Simulation summary

At the r2SCAN+D3(BJ)-ATM level, ordered In0.4Ga0.2Al0.4N (space group R3m) shows a conduction-band effective mass of 0.16 m_0.
At the DFT (LDA) level, TiSi2C3 (space group P3m1) (remark: doubtful) shows a conduction-band effective mass of 1.01 m_0.
At the vdW-DF-cx level, ordered Ca0.75Sr0.25O (space group Cmmm) (remark: doubtful) shows a conduction-band effective mass of 0.55 m_0.
At the DFT-PBEsol level, CsCdP (space group P-6m2) (remark: doubtful: the gap is so narrow that the bands may be inverted) shows a conduction-band effective mass of 0.05 m_0.
According to EV93, NaHSe (sodium hydrogen selenide) (space group P21/m) has a conduction-band effective mass of 0.34 m_0.
At the DFT-PBEsol level, Sr2Cu2MgO2S2 (space group I4/mmm) shows a conduction-band effective mass of 0.25 m_0.
According to r2SCAN+rVV10, PbAtI (space group Cm) has a conduction-band effective mass of 0.28 m_0.
At the DFT (LDA) level, Cd2HfSnO6 (space group R3) shows a conduction-band effective mass of 0.27 m_0.
According to DFT (r2SCAN), LiCuIn2Te4 (space group I-42m) has a conduction-band effective mass of 0.11 m_0.
At the DFT (r2SCAN) level, ordered Mg0.2Cd0.4Zn0.4O (space group R3m) shows a conduction-band effective mass of 0.17 m_0.
At the DFT (r2SCAN) level, ordered Rb0.75K0.25I (space group Cmmm) shows a conduction-band effective mass of 0.35 m_0.
According to hybrid DFT (HSE06), PbZnCd2Se2Te2 (space group Cm) has a conduction-band effective mass of 0.22 m_0.